Compound, Symmetry, System, Functional, Result
ZrVZn, Pmma, -, r2SCAN meta-GGA, maximum atomic magnetic moment μ_max 0.96 μ_B; μ_0M_s 0.00 T; magnitude of the spin polarization at the Fermi level 0.00 %
Cr2O5, Pmmn, "double counting: following, bands: r2scan, kelvin: 600", "r²SCAN+DMFT at 600 K, paramagnetic", PM-phase electronic gap within DMFT 0.0 eV; largest persistent on-site moment along one axis in the paramagnetic DMFT solution 0.24 μ_B; largest instantaneous local magnetic moment along one axis from DMFT 1.69 μ_B
Te10S2O11, Pmn21, no spin, r²SCAN+rVV10, average volume per atom 20.1 A^3/atom
Co3Rh, Fm-3m, -, r2SCAN meta-GGA, formation energy from the elements 0.03 eV atom⁻¹
ZrTi3TaN5, R3m, -, r2SCAN meta-GGA, compression modulus 297 GPa
Cu2Al2O5, P2/c, -, r2SCAN meta-GGA, average volume per atom 9.5 A^3/atom
Li7PS2, R-3, -, HSE06 hybrid DFT, calculated minimum direct band gap 1.58 eV
NaLaV2O5F, Pmma, -, r2SCAN meta-GGA, crystal density 5.27 g cm⁻³; energy relative to competing phases 51 meV atom⁻¹; crystal binding energy relative to isolated atoms 5.95 eV atom⁻¹; electronic density of states at the Fermi level N(EF) 0.38 per eV per atom